amorphous gallium-zinc oxide (5:1 Ga:Zn), O atom (neighbours Ga at 1.86 Å (which has 4 O), Ga at 1.93 Å (3 O), Ga at 1.94 Å (5 O); 2.71 Å from the defect) at an O vacancy holding one H (charge 0; as H on metal; the missing O was bonded to 2 Ga and 1 Zn; nearest metals Ga at 1.6 Å, Zn at 2.1 Å, Ga at 2.8 Å, Ga at 3.1 Å and Ga at 3.2 Å) by LAK on r²SCAN geometries (remark: a learned potential made the glass; this form is never the stable one in HSE06) => s-orbital spin population in the atom's PAW sphere 0.011 electrons, spin-up minus spin-down p occupancy of the atom's PAW sphere 0.064 electrons
InGaZnO<sub>4</sub> (amorphous, low density, 4.75 g/cm³), H atom (nearest O at 0.973 and 2.36 Å; its O has Ga at 2.07 Å (which has 5 O), Zn at 2.15 Å (4 O), In at 2.32 Å (5 O)) at interstitial H (charge 0; as a hydroxyl; nearest metals Ga at 2.4 Å, Zn at 2.6 Å, In at 2.7 Å, Ga at 3.2 Å and Zn at 3.2 Å) by LAK on r²SCAN geometries (remark: a learned potential made the glass; it may ionize in a larger cell) => s-orbital spin population in the atom's PAW sphere 0.000 electrons
amorphous In-Ga-Zn oxide (In:Ga:Zn = 1:1:2), Zn atom (neighbours O at 1.87, 1.90 and 2.05 Å; nearest metal In at 2.78 Å; 2.41 Å from the defect) at an O vacancy holding one H (charge 0; as H on metal; the missing O was bonded to 1 In, 1 Ga and 2 Zn; nearest metals In at 1.6 Å, Zn at 2.3 Å, Zn at 2.4 Å, Ga at 2.4 Å and Ga at 3.5 Å) by r²SCAN (remark: a learned potential made the glass; this form is never the stable one in HSE06) => s-orbital spin population in the atom's PAW sphere 0.020 electrons, spin-up minus spin-down p occupancy of the atom's PAW sphere 0.036 electrons, d spin density integrated over the atom's PAW sphere 0.021 electrons
a-Ga<sub>2</sub>O<sub>3</sub>, Ga atom (neighbours O at 1.88, 1.95 and 1.98 Å; nearest metal Ga at 3.16 Å; 1.7 Å from the defect) with the most spin in its sphere at an O vacancy holding one H (charge 0; as H on metal; the missing O was bonded to 3 Ga; nearest metals Ga at 1.7 Å, Ga at 2.5 Å, Ga at 2.7 Å, Ga at 3.2 Å and Ga at 3.7 Å) by LAK on r²SCAN geometries (remark: a learned potential made the glass; this form is never the stable one in HSE06) => s-orbital spin population in the atom's PAW sphere 0.246 electrons, spin-up minus spin-down p occupancy of the atom's PAW sphere 0.121 electrons, d spin density integrated over the atom's PAW sphere -0.002 electrons